We ran ωB97M(2)//PBE0-D3(BJ) on gaseous Ru(CO)3 and found that its singlet–triplet gap, E(triplet) − E(singlet) is 52.9 kJ mol⁻¹.
We ran DFT-PBEsol on the band of the twist of CH2 bonded to C and N (the lower in wavenumber of 2 such; one mode per cell) at the reacting site after the step Hf(NEtMe)4 → Hf(NEtMe)3* + NEtMe* on bare β-Si3N4(0001) (1.5 nm² cell) (remark: such values missed their lab check in r2SCAN+rVV10; the product may have lower forms) and found that its harm. freq. is 1206 cm-1.
We ran HSE06 on r²SCAN+rVV10 geometries on silicon-doped HfO2 in the polar Pca2_1 phase, Si on 6.25% of cation sites (unstressed, one Hf30Si2O64 SQS, uniform polarization inversion, SA-type oxygen displacement across the cation planes, Pbcm structure on the path) (remark: not checked against measurements) and found that its ΔEsw (switching barrier) is 215.5 meV per formula unit.
We ran DFT-HSE06 on polar orthorhombic (Pca21) ZrO2 with La on 12.5% of the cation sites, Ti on 6.25% of the cation sites and compensating vacancies on 3.12% of the O sites (stress-free, one quasi-random Zr26La4Ti2O62 cell, single domain, axis 1 the long one and 3 along the polarization as counted from fluorite) (remark: not checked against measurements; the polar phase is strongly distorted) and found that its C11 is 284 GPa, its C22 is 364 GPa, its C33 is 335 GPa, its C23 is 125 GPa, its C13 is 80 GPa and its C12 is 125 GPa.
When the initial uptake of bis(ethylcyclopentadienyl)ruthenium after the inhibitor hexanethiol (100 Pa; a full layer wherever it stays) on clean (100) face of TiN versus amorphous Si3N4 carrying 4.3 NH2 and 4.3 NH groups per square nanometer (precursor supplied at 10 Pa) is calculated with transition-state theory on optB88-vdW//r²SCAN+rVV10 (no better than guessing on published processes) (remark: r2SCAN+rVV10 missed its lab check on sticking probabilities; first steps on ideal surfaces, not a film's selectivity; one patch of a glass that a learned potential made; the slab has a lower form; this approach missed its lab check on selectivity; uptake on Si3N4 is rough; uptake on TiN(100) may be too low), the log10 of the uptake rate ratio, TiN(100) versus Si3N4, 150 °C is -60.3 and the log10 of the uptake rate ratio, TiN(100) versus Si3N4, 250 °C is -48.7.
We ran rev-vdW-DF2 on Nb on W's site beside an adatom of H in free-standing monolayer 2H-WSe2 (remark: the same atoms are lower as another defect; not checked against measurements) and found that its formation energy when neutral (from bcc Nb, H2 gas and bcc W) is -0.22 eV.
When substitutional Hf in diamond cubic Si (charge q = 0, with off-site relaxation of Hf, n_def = 1×10²⁰ cm⁻³, T = 300 K, relaxation-time approx.) is calculated with r²SCAN + T-matrix and Boltzmann transport (remark: this method missed its lab check), the 50% accumulation frequency of the lattice thermal conductivity is 3.3 THz and the phonon mean free path at 50% cumulative thermal conductivity is 52 nm.
We ran RPBE//r²SCAN+rVV10 on the reaction Hf(hfac)2* + 2 Cl* → Hf vacancy + HfCl2(hfac)2(g) at a top Hf atom (originally bonded to 4 O and 3 Cl) on Cl-terminated m-HfO2(-111) (9.2 Cl nm⁻²) (cell area 1.31 nm²) (remark: not checked against measurements; includes the strain of a crowded layer; may include a rearrangement of the surface) and found that its energy change on desorption of the etch product is -1.81 eV.
When an ordered monolayer of the thiol C11H24OS (R-SH → RS* + H*, R = 11-hydroxyundecyl, H* on a surface anion) on clean α-Al2O3(0001) surface (grafting density 5.11 molecules/nm², 1 per simulation cell) is calculated with rev-vdW-DF2 (remark: this kind of calculation missed its lab check; such tilts were far too large), the off-normal tilt of the molecular chains is 29 deg.
When a Si dangling bond (backed by three Si, a model of the Pb1 centre) with added H near the interface of Si4O5N2/Si(001) (located in Si, interface 2 at a distance of 1.1 Å) is calculated with HISS (remark: one site in one model; a lower structure may be missing; the same calculation in HSE06 missed its lab check), the energy gain on capture of a free H atom (positive if bound) without change of the charge state 0 is 3.40 eV, the binding energy relative to an isolated H atom with the Fermi level at the Si valence band maximum (positive = bound) is 3.18 eV, the energy required to remove H as a free atom with EF at the center of the Si bandgap is 3.40 eV and the H binding energy with respect to the isolated atom, Fermi energy at the conduction-band edge of Si (positive if binding is favourable) is 3.40 eV.
We ran HSE06 ΔSCF on r²SCAN+rVV10 geometries on a Cl atom (in Cl3MoO; bonded to Mo; one of 3 alike) of reacted MoOCl4 (split into Cl3MoO (on O) and Cl (on Si)) on non-crystalline SiO2 carrying 4.1 fluorine atoms per nm² of surface (coverage 0.69 × 10¹⁴ cm⁻²) (remark: not checked against measurements; one small patch, and a learned potential made the glass; the surface is metastable, as it has a lower form; other products may be lower) and found that its Cl 2p3/2 core-level shift (CLS) from the line of Cl bound to Mo in gas-phase MoOCl4 is -0.53 eV.
When an adatom of Bi on free-standing monolayer h-BN is calculated with r²SCAN+rVV10 (remark: the conduction band edge is a weakly bound state; such values missed their lab check), the transition level ε(+/0) measured down from the CBM is 5.09 eV and the transition level ε(0/-) measured down from the CBM is 0.78 eV.
When gaseous AlMe(OEt) (name: ethoxo(methyl)aluminium) is calculated with binary-encounter-Bethe (BEB) theory on Hartree-Fock orbitals with an ωB97M-V threshold (remark: not checked against measurements), the total ionization cross section at an incident electron energy of 8 eV is 0.192 Å², the total ionization cross section at an incident electron energy of 10 eV is 0.621 Å², the total ionization cross section at an incident electron energy of 12 eV is 1.02 Å², the total ionization cross section at an incident electron energy of 15 eV is 2.21 Å², the total ionization cross section at an incident electron energy of 20 eV is 5.07 Å² and the total ionization cross section at an incident electron energy of 30 eV is 9.14 Å².
When an In atom (bonded to 5 O and 1 H; to 5 O without the defect; 1.79 Å from the defect) at interstitial H (charge -1; as H on metal; nearest metals In at 1.8 Å, In at 1.8 Å, Ga at 2.7 Å, Ga at 3.1 Å and In at 3.2 Å) in non-crystalline InGaZnO4 is calculated with HSE06 on r²SCAN geometries (remark: such values missed their lab check, which had only other elements; a learned potential made the glass; usually not the lowest form at this charge), the ¹¹⁵In NQCC (C_Q) is -253 MHz.
When Ge-doped rutile TiO2 (1 Ge replacing Ti in 8 formula units) ((001)-oriented single-domain C2/m film, biaxial misfit strain um = -2%, parent rutile axes ordered a ≤ b, 0 K, fixed-strain boundary conditions) is calculated with r²SCAN+rVV10 with PBEsol's Born charges and ε∞ (remark: this method missed its lab check; undoped rutile TiO2 comes out much too soft), the large-signal out-of-plane permittivity over ±1 MV/cm is 128, the P(1 MV/cm) − P(0) along the film normal is 11.22 μC cm⁻² and the dielectric energy storage density under a field of 1 MV/cm perpendicular to the film is 5.53 J/cm³.
When the N vacancy at the I2 stacking fault on (0001) in GaN (P63mc) (charge +1) is calculated with HSE06 on r²SCAN geometries (remark: not checked against measurements), the dopant segregation energy at the site closest to the fault plane, taken from the side of the polar fault with the lower dopant energy, negative values meaning segregation is favored is 0.044 eV and the minimum segregation energy over sites near the planar fault, for the side of the polar fault on which the defect has the lower energy, negative if bound to the fault is 0.008 eV.